Simulation summary

hybrid DFT (HSE06) gives a (0001) slab of Ni₃Fe (space group P6₃/mmc) (8.0 Å film) (remark: doubtful: the run may have ended in a false, metastable or unconverged electronic or spin state) a net spin moment of 1.39 μ_B/atom.
DFT (PBEsol) gives a (112̄0) slab of Co₃PdNi₂ (space group P6̄m2) (5.1 Å film) a net spin moment of 1.20 μ_B/atom.
DFT (r2SCAN) gives NiPtPd₄Tl₂ (space group Cmmm) a net spin moment of 0.15 μ_B/atom.
PBEsol+D3(BJ) gives a (100)-oriented film of La₃B₂N₄ (about 7 Å thick, with Ce for the outermost La) a net spin moment of 0.02 μ_B/atom.
hybrid DFT (HSE06) predicts that the (0001) surface of Fe3Ni (space group R-3m) (6.5 Å film) has a net spin moment of 2.46 μ_B/atom.
DFT (PBEsol) gives Ti₄IrCo (space group P4/mmm) a net spin moment of 0.02 μ_B/atom.
hybrid DFT (HSE06) gives a (100) film of FePtNi (about 8 Å thick (on the ordered crystal's own axes)) a net spin moment of 1.53 μ_B/atom.
PBEsol+SOC gives a (101) slab of Co₂ZnAl₃ (space group P4/mmm) (5.5 Å film) a net spin moment of 0.12 μ_B/atom.
DFT (r2SCAN) predicts that a (100) slab of VPd₅ (space group Cmmm) (3.8 Å film) has a net spin moment of 0.21 μ_B/atom.
DFT (LDA) predicts that the (101) surface of Co2Al3 (space group I4/mmm) (8.6 Å film) has a net spin moment of 0.21 μ_B/atom.
hybrid DFT (HSE06) gives a (110) slab of Ti₅Zn₄Al (space group P4/mmm) (5.9 Å film) (remark: doubtful) a net spin moment of 0.69 μ_B/atom.
DFT (r2SCAN) predicts that the (001) surface of FeCoNi (space group Pnma) (14.9 Å film) (remark: doubtful: the cells may differ in a second way, such as a distortion that only some of them made, so their differences needn't come from the stated change) has a net spin moment of 1.83 μ_B/atom.
LAK predicts that a (110) slab of Rb₂CuCl₂Br₂ (space group Cmce) (9.8 Å film) (remark: doubtful) has a net spin moment of 0.14 μ_B/atom.
MS1 predicts that a (100)-oriented film of Ir₈Rh (about 8 Å thick ({110} on the underlying cubic axes), with Co for the outermost Ir) has a net spin moment of 0.74 μ_B/atom.
DFT (LDA) gives Ce₂InGe₂ (space group P4/mbm) a net spin moment of 0.21 μ_B/atom.
optPBE-vdW predicts that a (112̄0) slab of RuCo₃ (space group P6̄m2) (7.7 Å film) has a net spin moment of 1.22 μ_B/atom.